DFT results

hexagonal Fe2SrO6 (P63/mcm, no. 193) by GGA-PBEsol (remark: not the ground state) => heat of formation -1.64 eV/atom
trigonal Ga2AlIn3P3Sb3 (P31m, no. 157) by GGA-PBEsol => lowest ω_opt(Γ) (< 0 if imaginary) 44.72 cm⁻¹
orthorhombic Au4RbFr3 (Pmmm, no. 47) by PET-MAD-S 1.6 (machine-learned potential) => G_VRH 7.32 GPa, modulus of elasticity (Hill average) 19.08 GPa, Hill-averaged Poisson ratio 0.304, longitudinal sound speed in the polycrystalline material 1.790 km s⁻¹, transverse sound velocity vt of the polycrystalline aggregate 0.951 km s⁻¹, Debye temperature from elastic wave velocities 92.85 K
monoclinic Ca4SrBaO6 (C2/m, no. 12) by HSE => calculated min. direct gap 4.585 eV
cubic CoV3 (Pm-3n, no. 223), +2% axial strain in the [110] direction by HSE => atomic volume 12.2 Å3/atom
tetragonal Ni2TaAl (P4/mmm, no. 123) by HSEsol (remark: without LO-TO splitting) => ω_max(Γ) 324 cm⁻¹
tetragonal AlCd2AgTe4 (I-42m, no. 121) by WC => calculated E_gap 0.83 eV
tetragonal NiPd2CuFe4 (P4/mmm, no. 123) by MACE-MPA-0 (machine-learned potential) => heat of formation 0.01 eV/atom
cubic Pd3YbB (Pm-3m, no. 221) by r²SCAN => N(E) within ~0.2 eV of EF 3.154 states/eV per atom
MgCdSi2As4 (Ama2) by r²SCAN => density 4.239 g/cm³, nearest-neighbor distance averaged over all atoms 2.401 Å, lattice parameter a 8.275 Å, lattice parameter b 8.319 Å, unit-cell parameter c 11.21 Å
rhombohedral Co3CrSc2 (R-3m, no. 166) by SevenNet-l3i5 (machine-learned potential) => heat of formation -0.33 eV/atom
monoclinic C10H6Ga2F4N4 (C2/m, no. 12) by r2SCAN+D3(BJ) => lattice parameter a 10.60 Å, lattice parameter b 9.319 Å, unit-cell parameter c 6.217 Å, density 2.167 g/cm³, nearest-neighbor distance averaged over all atoms 1.308 Å, lattice angle β of the conventional cell 97.03 deg
rhombohedral VKS2 (R3m, no. 160) by GGA-PBEsol => density 3.219 g/cm³, nearest-neighbor distance averaged over all atoms 2.591 Å, lattice parameter a 3.591 Å, unit-cell parameter c 21.37 Å, mean bond length between the K site and its 6 nearest neighbours 3.077 Å
tetragonal Co2IrSc (P4/mmm, no. 123), using the ScIrRh2 cell parameters by GGA-PBEsol => net magnetic moment μ 0.74 μB/atom
rhombohedral KSbSeTe (R3m, no. 160) by LAK => atomic volume 33.9 Å3/atom
beta-GaCo, +3.6% uniaxial deformation along [001], cell otherwise fixed by HISS => calculated E_gap 0.00 eV